{"formula": "amorphous SiO2 with 4.1 OH/nm²", "case": "band of the twist of CH2 bonded to C and Si (mixed with the rock of CH3 bonded to C; the lower in wavenumber of 2 such; one mode per cell) at the reacting site after the step O-H* + O-Si(nPr)Cl2* → (O)2Si(nPr)Cl* + HCl (earlier: Si(nPr)Cl3 binds at O-H and loses Cl as HCl), 1.5 nm² cell", "xc": "rev-vdW-DF2", "remark": "such values missed their lab check in r2SCAN+rVV10; one small patch, and a learned potential made the glass; the product may have lower forms", "harmonic vibrational frequency [cm-1]": 995}